{"compound": "bare Ru(0001) slab", "system": "reaction [C4H9S]* + Ti(NMe2)4 → NMe2* + [C4H9S]Ti(NMe2)3 (Ti(NMe2)4 = tetrakis(dimethylamido)titanium) at a full inhibitor layer of butanethiol (bound by BuSH → C4H9S* + ½ H2; 5.7 per nm²), less one molecule per cell,, in-plane cell area 1.57 nm², pressure of the gas 10 Pa", "method": "transition-state theory on rev-vdW-DF2//r²SCAN+rVV10", "remark": "not checked against measurements; from a constrained structure, not a true saddle; with estimated vibrations", "lg(k/s⁻¹) for the reaction starting from the adsorbed state, 250 °C": -33.3}
{"compound": "amorphous Al₂O₃ with 7.2 OH/nm²", "system": "reaction C4H12NSi* + H2O → C4H13NOSi + H* at a full inhibitor layer of bis(dimethylamino)dimethylsilane (bound by SiMe2(NMe2)2 + H* → SiC4H12N* + C2H7N; 1.8 per nm²), in-plane cell area 1.11 nm², pressure of the gas 10 Pa", "method": "transition-state theory on optB88-vdW//r²SCAN+rVV10", "remark": "r2SCAN+rVV10 missed its lab check on layers' densities and losses; a higher saddle may lie on the way; one patch of a glass that a learned potential made; the slab has a lower form; with estimated vibrations", "lg(k/s⁻¹) for the reaction starting from the adsorbed state, 250 °C": -4.3}
{"compound": "amorphous SiO₂ with 4.1 OH/nm²", "system": "reaction O-[C2H6ClSi]* + Ru(EtCp)2 → O-Ru(EtCp)* + [C2H6ClSi]EtCp (Ru(EtCp)2 = bis(ethylcyclopentadienyl)ruthenium) at a full inhibitor layer of dichlorodimethylsilane (bound by SiMe2Cl2 + H* → SiC2H6Cl* + HCl; 2.8 per nm²), in-plane cell area 1.45 nm², pressure of the gas 10 Pa", "method": "transition-state theory on ωB97M-V//r²SCAN+rVV10", "remark": "not checked against measurements; from a constrained structure, not a true saddle; one patch of a glass that a learned potential made; the slab has a lower form; with estimated vibrations", "lg(k/s⁻¹) for the reaction starting from the adsorbed state, 250 °C": -38.0}
{"compound": "amorphous Si3N4 with 4.3 NH2 and 4.3 NH per nm²", "system": "reaction N-H* + Ru(cymene)(chd) → N-Ru(cymene)(chd·H)* (Ru(cymene)(chd) = (1,3-cyclohexadiene)(p-cymene)ruthenium) at a full inhibitor layer of acetylacetone (enol) (bound by Hacac + NH2* → C5H7O2* + NH3; 3.4 per nm²), 1.16 nm² cell, gas at 10 Pa", "method": "transition-state theory on HSE06-D3(BJ)//r²SCAN+rVV10", "remark": "not checked against measurements; from a constrained structure, not a true saddle; its edge-sharing tetrahedra may be unusually reactive; one patch of a glass that a learned potential made; the slab has a lower form; with estimated vibrations", "lg(k/s⁻¹) for the reaction starting from the adsorbed state, 250 °C": -44.0}